{"formula": "Sc2TiSiO7", "sg": "Cm", "xc": "DFT-LDA", "mean interatomic distance between silicon and its 4 nearest neighbouring atoms [Å]": 1.641, "mean interatomic distance between titanium and its 4 nearest neighbouring atoms [Å]": 1.812}
{"formula": "monoclinic SiGe3O8", "sg": "No. 5", "xc": "GGA-PBE", "mean interatomic distance between silicon and its 4 nearest neighbouring atoms [Å]": 1.636, "mean interatomic distance between germanium and its 4 nearest neighbouring atoms [Å]": 1.763}
{"formula": "monoclinic Si2GeO6", "sg": "No. 5", "xc": "GGA-PBE", "mean interatomic distance between silicon and its 4 nearest neighbouring atoms [Å]": 1.633, "mean interatomic distance between germanium and its 4 nearest neighbouring atoms [Å]": 1.753}
{"formula": "triclinic Mg4Si3GeN8", "sg": "No. 1", "xc": "GGA-PBE", "mean interatomic distance between silicon and its 4 nearest neighbouring atoms [Å]": 1.771}
{"formula": "monoclinic GeSnSi4N8", "sg": "No. 6", "xc": "GGA-PBE", "mean interatomic distance between silicon and its 4 nearest neighbouring atoms [Å]": 1.768, "mean interatomic distance between tin and its 4 nearest neighbouring atoms [Å]": 1.990}
{"formula": "monoclinic ZrSiGeO6", "sg": "No. 3", "xc": "GGA-PBE", "mean interatomic distance between silicon and its 4 nearest neighbouring atoms [Å]": 1.642, "mean interatomic distance between germanium and its 4 nearest neighbouring atoms [Å]": 1.765}
{"formula": "Zn4Si3GeN8", "sg": "P1", "xc": "GGA-PBEsol", "mean interatomic distance between silicon and its 4 nearest neighbouring atoms [Å]": 1.755}
{"formula": "monoclinic SnSi2N4", "sg": "No. 6", "xc": "r2SCAN meta-GGA", "mean interatomic distance between silicon and its 4 nearest neighbouring atoms [Å]": 1.775}
{"formula": "monoclinic GeSi5N8", "sg": "No. 6", "xc": "GGA-PBEsol", "mean interatomic distance between silicon and its 4 nearest neighbouring atoms [Å]": 1.744}
{"formula": "monoclinic Ge4SnSiN8", "sg": "No. 6", "xc": "GGA-PBEsol", "mean interatomic distance between silicon and its 4 nearest neighbouring atoms [Å]": 1.780, "mean interatomic distance between tin and its 4 nearest neighbouring atoms [Å]": 1.979}
{"formula": "Sn2PbSi5", "sg": "Pm", "xc": "GGA-PBE", "mean interatomic distance between silicon and its 4 nearest neighbouring atoms [Å]": 2.559, "mean interatomic distance between lead and its 4 nearest neighbouring atoms [Å]": 2.663}
{"formula": "SnSiO4", "sg": "P2", "xc": "r2SCAN meta-GGA", "mean interatomic distance between silicon and its 4 nearest neighbouring atoms [Å]": 1.622}
{"formula": "monoclinic In2SiGeO7", "sg": "No. 8", "xc": "GGA-PBEsol", "mean interatomic distance between silicon and its 4 nearest neighbouring atoms [Å]": 1.644, "mean interatomic distance between germanium and its 4 nearest neighbouring atoms [Å]": 1.756}
{"formula": "SnSi2O6", "sg": "C2", "xc": "GGA-PBE", "mean interatomic distance between silicon and its 4 nearest neighbouring atoms [Å]": 1.636, "mean interatomic distance between tin and its 4 nearest neighbouring atoms [Å]": 1.952}
{"formula": "monoclinic Ge9Sn2Si", "sg": "No. 8", "xc": "DFT-LDA", "mean interatomic distance between silicon and its 4 nearest neighbouring atoms [Å]": 2.383, "mean interatomic distance between tin and its 4 nearest neighbouring atoms [Å]": 2.584}
{"formula": "monoclinic SnSiGeC3", "sg": "No. 8", "xc": "GGA-PBEsol", "mean interatomic distance between silicon and its 4 nearest neighbouring atoms [Å]": 1.937, "mean interatomic distance between germanium and its 4 nearest neighbouring atoms [Å]": 2.023}
{"formula": "monoclinic SnSi2Ge3N8", "sg": "No. 6", "xc": "GGA-PBEsol", "mean interatomic distance between silicon and its 4 nearest neighbouring atoms [Å]": 1.787, "mean interatomic distance between tin and its 4 nearest neighbouring atoms [Å]": 1.988}
{"formula": "monoclinic MgSiO3 (magnesium metasilicate)", "sg": "No. 12", "xc": "GGA-PBEsol", "mean interatomic distance between silicon and its 4 nearest neighbouring atoms [Å]": 1.662}
{"formula": "monoclinic Ge6SiC3", "sg": "No. 8", "xc": "DFT-LDA", "mean interatomic distance between silicon and its 4 nearest neighbouring atoms [Å]": 2.102, "mean interatomic distance between carbon and its 4 nearest neighbouring atoms [Å]": 2.022}
{"formula": "triclinic Zn4SiGe3N8", "sg": "No. 1", "xc": "GGA-PBE", "mean interatomic distance between silicon and its 4 nearest neighbouring atoms [Å]": 1.778}
{"formula": "triclinic Si3GeN4O2", "sg": "No. 1", "xc": "GGA-PBEsol", "mean interatomic distance between silicon and its 4 nearest neighbouring atoms [Å]": 1.707}
{"formula": "monoclinic Ge2Hf3SiN8", "sg": "No. 6", "xc": "GGA-PBEsol", "mean interatomic distance between silicon and its 4 nearest neighbouring atoms [Å]": 1.804, "mean interatomic distance between hafnium and its 4 nearest neighbouring atoms [Å]": 2.025}
{"formula": "monoclinic GaAlSiO5", "sg": "No. 7", "xc": "GGA-PBE", "mean interatomic distance between silicon and its 4 nearest neighbouring atoms [Å]": 1.651}
{"formula": "monoclinic Zn2GeSiN4", "sg": "No. 7", "xc": "GGA-PBE", "mean interatomic distance between silicon and its 4 nearest neighbouring atoms [Å]": 1.771}